Simulation summary

PBEsol+DMFT run on V₂Te₃ [R-3, no. 148] (remark: not the ground state) finished: theoretical bandgap = 0.00 eV
r²SCAN run on zinc blende indium(III) arsenide [F-43m, no. 216] finished: a-axis lattice constant = 6.107 Å [observed: a = 6.058 Å (zincblende, ambient conditions)]
optB88-vdW run on Zr₅TaGe₄ [P4/m, no. 83], Sb at the Ge position (SbGe), 1 of 12 replaced finished: DOS within ~0.4 eV of E_F = 0.626 states/eV per atom
r²SCAN run on tetragonal perovskite strontium hafnate, Ti at the Sr position (TiSr), 1 of 8 replaced finished: substitutional energy = 3.94 eV
TM run on Ta₂VO₆(010) surface [C2/m, no. 12], 7.4 Å thick (remark: doubtful: it includes the strain energy of another functional's geometry) finished: surface energy γ = 1.14 J/m2
GGA-PBEsol run on YV₄Fe₈ [I4/mmm, no. 139], neutral Y antisite on the Fe site (Y_Fe) (site 1 of 2), 26 atoms per supercell finished: mean outward NN displacement Δr around the defect = 0.161 Å, largest atomic shift in the host crystal = 0.230 Å
B3LYP run on wolframite-type NiMoO4 [P2/c], Pd substituting for Ni, 1 in 4 finished: largest local spin magnetic moment μ_spin = 1.681 μB
vdW-DF2 run on Cu2Sb2Se5 [C2/m] finished: lowest optical-branch frequency at the BZ center (negative for an imaginary mode) = 25.92 cm⁻¹
GGA-PBEsol run on Ga3Al3AsSb5 [Pm], neutral Sb vacancy (site 5 of 5), 24-atom cell finished: mean outward NN displacement Δr around the defect = -0.267 Å, largest atomic shift in the host crystal = 0.589 Å
GGA-PBEsol run on HfTiPt₂Se₈ [C2, no. 5], 2D sheet, layer count 1 (remark: doubtful: the result may have an error that comes from the set-up or the analysis) finished: electron affinity = 4.68 eV
r²SCAN run on WMo2Si6 [Fmmm], (001) surface, 20.3 Å film finished: surface energy γ = 2.30 J/m2
GGA-PBEsol run on Ta₂WMn(100) surface [Pmma, no. 51], 8.9 Å thick finished: workfunction = 4.73 eV
r²SCAN run on HfZrPd₄In₂(11-20) surface [P-6m2, no. 187], 4.5 Å thick finished: surface energy γ = 1.41 J/m2
r²SCAN run on Y₂ZrSb₃ [I4/mmm, no. 139], Pb at the Sb position (PbSb) (next to 2 Y and 4 Zr), 1 of 15 replaced finished: a-axis lattice constant = 4.301 Å, c lattice constant = 18.21 Å, average distance from the impurity site to the 6 nearest atoms = 3.057 Å, relative change in mean atomic volume = 0.273 %
r²SCAN run on IrRhPd [P-3m1, no. 164], neutral Rh vacancy (VRh), 54 atoms per supercell finished: mean outward NN displacement Δr around the defect = -0.043 Å, largest atomic shift in the host crystal = 0.061 Å
r²SCAN run on Ag₃GaAl₂(010) surface [Pmmn, no. 59], 17.5 Å thick finished: avg. NN distance r_NN = 2.704 Å, distance between the top and bottom atomic planes of the slab = 15.86 Å, shortest interatomic distance = 2.622 Å